When IrTi in #63 is calculated with MS-B86bl (remark: doubtful: it includes the strain energy of another functional's geometry), the relative total energy (Cmmm phase taken as zero) is 6.27 meV per atom.
When Ta2O5 in Cmmm (started as P2/m) is calculated with SevenNet-0+D3(BJ) (machine-learned potential), the relative total energy (Cmmm phase taken as zero) is 0.00 meV per atom.
We ran LDA on AlV in #166 (remark: doubtful: it includes the strain energy of another functional's geometry) and found that its relative total energy (Cmmm phase taken as zero) is 188.1 meV per atom.
When V4C3 in #12 is calculated with HSE12s (remark: doubtful: it includes the strain energy of another functional's geometry), the relative total energy (Cmmm phase taken as zero) is 35.51 meV per atom.